DFT results

We ran GGA-PBEsol on Co solute at the fcc Cu Σ7 (321)[1̄11] STGB (1.05 solute atoms/nm²) (remark: the same calculation in r2SCAN missed its lab check; the solute's site lies off the boundary plane) and found that its segregation energy at the most stable site, relative to the most stable site in bulk Cu (negative = bound) is 0.00 eV. We ran r²SCAN on S diffusion along the coincidence interface of Cu(111) with Si-terminated 3C-SiC(111) (13:9 heterointerface supercell, azimuthal angle 13.9°, misfit strain of -1.4% and -1.4% accommodated in SiC) (remark: this method missed its lab check; an idealized interface) and found that its solute segregation energy from the preferred site in bulk copper (negative for binding) is -1.38 eV. We ran RPBE on Sn diffusion along the coincidence interface of Cu(111) with Ta-terminated trigonal Ta2N(0001) (13:9 heterointerface supercell, azimuthal angle 13.9°, misfit strain of -1.2% and -1.2% accommodated in Ta₂N) (remark: the same calculation in r2SCAN missed its lab check; an idealized interface) and found that its solute segregation energy from the preferred site in bulk copper (negative for binding) is -0.47 eV. When Mg diffusion along the coincidence-site-lattice interface between Cu(111) and Ta-terminated WC-structured TaN(0001) (4:3 heterointerface supercell, azimuthal angle 30°, misfit strain of -0.6% and -0.6% accommodated in TaN) is calculated with RPBE (remark: the same calculation in r2SCAN missed its lab check; an idealized interface), the solute segregation energy from the preferred site in bulk copper (negative for binding) is -0.09 eV.